Computed values

Sc6AuP2Se3 (space group C2/m) was studied in r²SCAN, where its cell volume per atom equals 20 Å^3/atom.